Computed values

rhodium (Rh) (Fm-3m), foreign Si atom on the (111) crystal face, unreconstructed vicinal (332) surface, close-packed B-type steps (triangular microfacet), terrace width 12.3 Å, Si adatom in an fcc hollow site on the terrace, one per 8.0 Å of step length; DFT (PBEsol); vertical distance above the unrelaxed terrace plane 1.71 Å; shortest Si-Rh interatomic distance 2.31 Å
β-Si₃N₄(0001) at surface densities of 6.0 F nm⁻² and 6.0 NH nm⁻², etch step (*N)2SiF2 + CHF3(g) → (*N)SiF3 + *N(CHF2) (CHF3 breaking the Si-N back bond; once the site has reacted with 1 HF; the site also has a dative bond to *NH2), cell area 1.50 nm²; rev-vdW-DF2//r²SCAN+rVV10 (remark: r2SCAN+rVV10 missed its lab check on barriers); forward barrier from the adsorbed state 2.56 eV; E(TS) − E(separated reactants) 2.33 eV; E_a (reverse) 1.96 eV; effective barrier (largest energy rise from an earlier to a later state along the pathway) 2.56 eV